First-principles data

According to HSE, ZrZnCu4 (F-43m) has a D(E) averaged from about 0.2 eV below to about 0.2 eV above EF of 0.185 states/eV per atom, a Hill shear modulus of 60.73 GPa, a polycrystalline Young's modulus (Hill) of 157.5 GPa, a C11 of 190.2 GPa, a C12 of 98.45 GPa and a C44 of 73.27 GPa.
At the r2SCAN+SOC level, Ru3Pd3Ge2Si (P-6) shows a D(E) averaged from about 0.2 eV below to about 0.2 eV above EF of 0.938 states/eV per atom.
According to HSE, CoNiSi2 (P4mm) has a D(E) averaged from about 0.2 eV below to about 0.2 eV above EF of 0.263 states/eV per atom and an avg. Fermi velocity vF of 5.914 10⁵ m/s.
According to r²SCAN, LaScSi (I4/mmm) has a D(E) averaged from about 0.2 eV below to about 0.2 eV above EF of 1.163 states/eV per atom, a Hill shear modulus of 27.86 GPa, a polycrystalline Young's modulus (Hill) of 72.92 GPa, a C11 of 108.6 GPa, a C12 of 41.62 GPa and a C13 of 36.19 GPa.
According to GGA-PBEsol, Hf3TiRh2 (P4mm) (biaxially strained by -2.25% in the (001) plane) has a D(E) averaged from about 0.2 eV below to about 0.2 eV above EF of 0.621 states/eV per atom, an elastic strain energy of 11.61 meV atom⁻¹ and an average in-plane stress (tensile positive) of -4.690 GPa.
According to DFT-LDA, Ge7C (Amm2) has a D(E) averaged from about 0.2 eV below to about 0.2 eV above EF of 0.096 states/eV per atom.
At the r2SCAN+SOC level, LaAuGa2 (R-3m) (biaxially strained by -1.5% in the (0001) plane) shows a D(E) averaged from about 0.2 eV below to about 0.2 eV above EF of 0.446 states/eV per atom, an avg. Fermi velocity vF of 5.927 10⁵ m/s, an elastic strain energy of 5.261 meV atom⁻¹ and an average in-plane stress (tensile positive) of -2.734 GPa.
At the GGA-PBEsol level, HfTiNi2Ge4 (P4mm) (at 10 GPa) shows a D(E) averaged from about 0.2 eV below to about 0.2 eV above EF of 0.640 states/eV per atom.